DFT results

Compound & Space group & System & Theory & Result \\
\hline
IrTeF & P3m1 & - & PET-MAD-S 1.6+D3(BJ) (machine-learned potential) & lowest zone-center optical phonon frequency (negative if imaginary) 132.7 cm⁻¹ \\
Al$_{7}$Mn$_{2}$ & C2/m & - & PET-OMat-S (machine-learned potential) & lowest zone-center optical phonon frequency (negative if imaginary) 143.7 cm⁻¹ \\
Ba2PtCuSb2 & P-6m2 & - & MACE-MPA-0 (machine-learned potential) & lowest zone-center optical phonon frequency (negative if imaginary) 46.83 cm⁻¹ \\
NaAlSe$_{2}$ & I$\bar{4}$2d & - & PET-MAD-S 1.6 (machine-learned potential) & lowest zone-center optical phonon frequency (negative if imaginary) 61.57 cm⁻¹ \\
Ti$_{3}$MoC$_{4}$ & I4/mmm & - & PET-OMAD-S (machine-learned potential) & lowest zone-center optical phonon frequency (negative if imaginary) 219.2 cm⁻¹ \\
Pt3PdIn2 & P4/mmm & - & DFT (PBEsol) & lowest zone-center optical phonon frequency (negative if imaginary) 49.25 cm⁻¹ \\
Rh$_{2}$CoCuAl$_{4}$ & R$\bar{3}$m & - & PET-OMat-S (machine-learned potential) & lowest zone-center optical phonon frequency (negative if imaginary) 103.2 cm⁻¹ \\
MnPdPtNi & Pmmm & - & PET-OMat-S (machine-learned potential) & lowest zone-center optical phonon frequency (negative if imaginary) 119.8 cm⁻¹ \\
ordered MgGeSb$_{1.5}$P$_{0.5}$ & C2 & - & MACE-MPA-0 (machine-learned potential) & lowest zone-center optical phonon frequency (negative if imaginary) 49.69 cm⁻¹ \\
FePt$_{6}$Ag & P4/mmm & - & MACE-MPA-0 (machine-learned potential) & lowest zone-center optical phonon frequency (negative if imaginary) 78.59 cm⁻¹ \\
C$_{6}$F$_{8}$O$_{4}$ & P$\bar{1}$ & at 4.5 GPa & HSE06+D3(BJ) & lowest zone-center optical phonon frequency (negative if imaginary) 71.36 cm⁻¹ \\
ZrFeRhTl & F$\bar{4}$3m & - & MACE-MPA-0 (machine-learned potential) & lowest zone-center optical phonon frequency (negative if imaginary) 144.9 cm⁻¹ \\
LaZnGa & Imma & - & PET-OMat-S (machine-learned potential) & lowest zone-center optical phonon frequency (negative if imaginary) 71.72 cm⁻¹ \\
Mo$_{2}$RhAl & P4/mmm & - & DFT (PBEsol) & lowest zone-center optical phonon frequency (negative if imaginary) 135.4 cm⁻¹ \\
ordered MgSn$_{0.5}$Si$_{0.5}$N$_{2}$ & I$\bar{4}$ & - & PBEsol+D3 & lowest zone-center optical phonon frequency (negative if imaginary) 220.4 cm⁻¹ \\
Hf6MoSi & Pm-3 & - & DFT (PBEsol) & lowest zone-center optical phonon frequency (negative if imaginary) -54.30 cm⁻¹ \\
Ta$_{5}$W$_{4}$Al & P4/mmm & - & SevenNet-l3i5 (machine-learned potential) & lowest zone-center optical phonon frequency (negative if imaginary) 45.18 cm⁻¹ \\
Cs$_{2}$U$_{2}$O$_{7}$ & C2/m & +2.25% (001) biaxial strain, out-of-plane dimension fixed & r2SCAN meta-GGA & lowest zone-center optical phonon frequency (negative if imaginary) 37.83 cm⁻¹; average electronic part of the relative permittivity 3.650; isotropically averaged refractive index n(λ → ∞) 1.910 \\
Ru$_{2}$CoSi & F$\bar{4}$3m & - & DFT (PBEsol) & lowest zone-center optical phonon frequency (negative if imaginary) 174.5 cm⁻¹ \\
Ta3Ni & Pm-3n & - & HSE06 hybrid DFT & lowest zone-center optical phonon frequency (negative if imaginary) 89.47 cm⁻¹ \\
TiW$_{2}$Al$_{2}$ & P4/mbm & - & DFT (PBEsol) & lowest zone-center optical phonon frequency (negative if imaginary) 75.10 cm⁻¹ \\
Ti$_{2}$Ni$_{4}$CdGa & P4/mmm & cell parameters taken from Ti$_{2}$Ni$_{4}$InGa & PET-OMat-S (machine-learned potential) & lowest zone-center optical phonon frequency (negative if imaginary) 64.65 cm⁻¹ \\
Ti$_{5}$WRu$_{4}$ & P4/mmm & - & MACE-MPA-0 (machine-learned potential) & lowest zone-center optical phonon frequency (negative if imaginary) 58.44 cm⁻¹ \\
BeZnTe$_{2}$ & I$\bar{4}$2d & - & MACE-MPA-0 (machine-learned potential) & lowest zone-center optical phonon frequency (negative if imaginary) 67.12 cm⁻¹ \\
La2Ni4P3 & I-4m2 & - & MACE-MPA-0 (machine-learned potential) & lowest zone-center optical phonon frequency (negative if imaginary) 71.67 cm⁻¹ \\
Hf3S5Se & Cm & - & PET-MAD-S 1.6+D3(BJ) (machine-learned potential) & lowest zone-center optical phonon frequency (negative if imaginary) 52.84 cm⁻¹ \\
TiNbPb$_{2}$As$_{2}$ & P4mm & - & PET-OMAD-S (machine-learned potential) & lowest zone-center optical phonon frequency (negative if imaginary) -33.15 cm⁻¹ \\
Fe$_{2}$NiPd & P4/nmm & - & DFT (PBEsol) & lowest zone-center optical phonon frequency (negative if imaginary) 58.35 cm⁻¹ \\
MnNi$_{7}$ & Im$\bar{3}$m & - & MEAM (force field) & lowest zone-center optical phonon frequency (negative if imaginary) -115.4 cm⁻¹ \\
Zr3TaSn2 & P-3m1 & - & DFT (PBEsol) & lowest zone-center optical phonon frequency (negative if imaginary) 78.29 cm⁻¹ \\
RuAu$_{2}$O$_{2}$F$_{4}$ & C2/m & - & SevenNet-0 (machine-learned potential) & lowest zone-center optical phonon frequency (negative if imaginary) -97.16 cm⁻¹ \\
ordered LaAl$_{0.75}$In$_{0.25}$ & C2/m & - & DFT (PBEsol) & lowest zone-center optical phonon frequency (negative if imaginary) 59.63 cm⁻¹ \\